DFT results

compound, case, theory, remark, "Fermi level, counted upwards from the conduction band minimum, at which the ion takes two electrons and parts into a neutral O vacancy and a distant ion (charge +1) [eV]"
substitutional Cl at the O site in amorphous InGaZnO4, "O site originally coordinated by Zn (1.91 Å) and three In (2.16, 2.16 and 2.29 Å)", DD-PBE0, a learned potential made the glass; not checked against measurements; one site in one model, 0.09